DFT results

With DFT (PBEsol), we obtain for Al2 O6 Zn3 (No. 160) a ρ of 4.970 g cm⁻³, an average nearest-neighbor distance of 1.924 angstrom, a unit-cell edge length a of 3.110 angstrom, a unit cell dimension c of 41.42 angstrom and an average distance from the Al site to its first coordination shell of 1.936 angstrom. With LAK, we obtain for Ag1 Cl6 Cs2 La1 (No. 225) a calculated E_gap of 4.3 eV. With RPBE, we obtain for Ge3 S1 Se2 Sn1 Te1 (No. 25) (remark: doubtful: it includes the strain energy of another functional's geometry) a heat of formation of -0.1 eV per atom. Calculations on ordered Cd0.5Zn0.5Te (No. 156) (under uniaxial strain of -3% in the [11-20] direction, other dimensions fixed) with bond-order (force field) yield a strain energy per atom of 4.805 meV/atom and a uniaxial stress (+ tensile, − compressive) of -1.831 GPa. Calculations on ordered AlP0.5As0.5 (No. 160) (+4.5% isotropic strain within the (0001) plane) with RPBE yield a calculated E_gap of 1.3 eV. With PBE+U, we obtain for Mg2 Mn2 Nb2 O9 (No. 165) an atomic volume of 12 Å^3/atom. Calculations on vacancy-ordered double perovskite Cs2PdCl6 (Fm-3m) (on the lattice of Cs2PdBr6) with DFT (PBEsol) yield an average nearest-neighbor distance of 2.637 angstrom and an average distance from the Cl site to its first coordination shell of 2.319 angstrom. With PET-MAD-S 1.6+D3(BJ) (machine-learned potential), we obtain for beta-Cu2HgI4 (uniaxially strained by -1.2% along [110]) a strain energy per atom of 0.475 meV/atom and a uniaxial stress (+ tensile, − compressive) of -0.418 GPa. With MACE-MPA-0+D3(BJ) (machine-learned potential), we obtain for ordered GaTe0.5Se0.5 (No. 160) (-1.5% isotropic strain within the (0001) plane) a lowest optical-branch frequency at the BZ center (negative for an imaginary mode) of 51.82 cm-1. Calculations on ordered Ge0.25Si0.75 (No. 160) (+3% isotropic strain within the (0001) plane) with DFT (PBE) yield a strain energy per atom of 22.02 meV/atom and a mean in-plane normal stress in the tension-positive convention of 5.250 GPa. Calculations on a 2D sheet of Ga1 Te1 with HSE06@PBE yield a calculated minimum vertical band gap of 2.026 eV. Calculations on Ge1 Se12 Si2 Sn3 (No. 3) (at a pressure of 2.5 GPa) with DFT (PBE) yield a CBM effective mass of 0.68 m_0.